crystal; space group; system; functional; calculated band gap E_g [eV]
ZrGeSSe3; Cmc21; freestanding sheet, layer count 1; SG4; 1.00